DFT (PBEsol) gives NiRuGe2 (space group Fm-3m) a mean atomic volume of 13.2 Å³ per atom.